DFT results

MACE-MPA-0 (machine-learned potential) predicts that FeNi2 (Pmmm) (remark: without LO-TO splitting) has a highest zone-center phonon frequency of 249 cm-1.
DFT (PBEsol) predicts that the (100) surface of beta-GaCuO2 (t_film = 8.0 Å) has an electron affinity of 4.85 eV.
DFT (PBEsol) gives the (100) surface of monoclinic CoFe4 (No. 12) (t_film = 11.4 Å) a spin polarisation near the Fermi level of -18.42 % and a largest spin moment on one atom of 2.777 μB.
MEAM (force field) predicts that rhombohedral Cu4Pt (No. 166) (remark: without LO-TO splitting) has a highest zone-center phonon frequency of 210 cm-1.
DFT (r2SCAN) gives the (10-10) surface of trigonal HfTi2CN2 (No. 164) (t_film = 10.7 Å) a work function of 4.09 eV.
DFT (r2SCAN) gives orthorhombic W3Nb (No. 65) a lattice constant a of 3.192 Å, a lattice constant b of 4.523 Å, a lattice constant c of 9.072 Å, a density of 16.34 g/cm³, a mean distance to the nearest neighbour of 2.739 Å and a shortest distance between two atoms of 2.730 Å.
MACE-MPA-0 (machine-learned potential) gives monoclinic CoFe2Mn2 (No. 8) (remark: without LO-TO splitting) a highest zone-center phonon frequency of 209 cm-1.
PW91 predicts that a neutral P vacancy (site 3 of 3) in Al2PAs (Cm) (36-atom cell) has a calculated widest gap near the Fermi level of 1.058 eV and a calculated gap between filled and empty levels of 0.000 eV.
PBEsol+U gives cubic VGaSrBaO6 (No. 216) (remark: doubtful: it includes the strain energy of another functional's geometry) an energy of mixing from Ba2GaVO6 and Sr2GaVO6 in the Fm-3m structure of 8.361 meV/atom.
DFT (r2SCAN) gives the (11-20) surface of trigonal AlInNSb (No. 156) (t_film = 5.8 Å) a surface energy of 0.40 J/m2.
r2SCAN+rVV10 predicts that the (101) surface of LaRu2P2 (I4/mmm) (11.3 Å film) (remark: doubtful: it includes the strain energy of another functional's geometry) has a surface energy of 1.83 J/m2.
DFT (PBEsol) gives orthorhombic Si3CGe2 (No. 44) a volume of 16.9 Å³/atom.
WC gives a (110)-oriented film of Ga2NbSc (film thickness ~8 Å) a density of states within about 0.2 eV of the Fermi level of 0.756 states/eV per atom.
PET-OMat-S (machine-learned potential) predicts that a neutral Si-on-Co antisite defect (SiCo) in cubic NiCoSi (No. 216) (24-atom supercell, referenced to the pure elements) has a formation energy of -1.36 eV.
SCAN predicts that rhombohedral ordered Hf0.25Zr0.75N (No. 166) has a density of states within about 0.4 eV of the Fermi level of 0.293 states/eV per atom.
PET-OMAD-S (machine-learned potential) predicts that tetragonal Ag2NaSbS4 (No. 121) has a lowest optical phonon at the zone centre (negative if imaginary) of 33.89 cm⁻¹.
PBE+D3(BJ) gives a neutral As vacancy defect (VAs) (next to 1 Al and 3 Ga) in trigonal ordered In0.25Ga0.5Al0.25As (No. 156) (32-atom host supercell) a calculated gap between filled and empty levels of 0.000 eV.
DFT (PBEsol) gives the (100) surface of tetragonal AlIn2Sb3 (No. 119) (t_film = 9.1 Å) a mean distance to the nearest neighbour of 2.744 Å, a distance between the film's outermost nuclei of 7.452 Å and a shortest distance between two atoms of 2.654 Å.
DFT (PBEsol) predicts that the (110) surface of tetragonal ordered Hf0.5Zr0.5N (No. 123) (t_film = 9.0 Å) has a surface energy of 1.69 J/m2.
DFT (PBE) predicts that orthorhombic WTe2 (No. 31) has a density of states within about 0.4 eV of the Fermi level of 0.295 states/eV per atom.
DFT (PBEsol) gives rhombohedral SnTiCo2O6 (No. 146) (remark: doubtful: it includes the strain energy of another functional's geometry) a formation energy of -1.68 eV/atom.
PET-OMat-S (machine-learned potential) gives Zn substituting for Al in LuAl3 (P63/mmc) (1 in 18) a substitution energy of 0.08 eV.
rSCAN predicts that the (010) surface of orthorhombic ordered Mg0.5Zn0.5O (No. 65) (t_film = 15.4 Å) (remark: doubtful: it includes the strain energy of another functional's geometry) has a surface energy of 3.59 J/m2.
MACE-MPA-0 (machine-learned potential) gives the (11-20) surface of BAlAsSb (R3m) (3.9 Å film) a surface energy of 0.52 J/m2.
SevenNet-0 (machine-learned potential) gives N incorporated on the O sublattice (NO) (next to 1 Ta) in monoclinic Ta2ScYO8 (No. 3) (1/16 substitution) a substitution energy of 5.06 eV.
DFT-LDA gives orthorhombic MoWVTiS8 (No. 25) (remark: doubtful: the average over energy may be far from the value at the Fermi level itself, and can even change the other way) a density of states within about 0.4 eV of the Fermi level of 0.499 states/eV per atom.
DFT (PBE) predicts that monoclinic BiAuAgK4Sb (No. 8) has a volume of 35.9 Å³/atom.
DFT-LDA predicts that a sheet of HfSnSe4 (P2/m) (3 layers) has a density of states within about 0.2 eV of the Fermi level of 0.296 states/eV per atom.
DFT (r2SCAN) predicts that Hg incorporated on the Au sublattice (HgAu) in cubic CdAuLi2 (No. 225) (12.5% Hg doping) has a density of states within about 0.4 eV of the Fermi level of 0.284 states/eV per atom.
DFT (PBE) gives Pb2SnSeTe2 (Imm2) (remark: doubtful: it includes the strain energy of another functional's geometry) a formation energy of -0.40 eV/atom.
SCAN gives tetragonal Cd2Hg2Lu3Eu (No. 115) a density of states within about 0.4 eV of the Fermi level of 0.959 states/eV per atom, a spin polarisation near the Fermi level of 42.66 % and a largest spin moment on one atom of 6.624 μB.
DFT (PBE) predicts that orthorhombic ordered AlP0.5Sb0.5 (No. 31) has a formation energy of -0.35 eV/atom.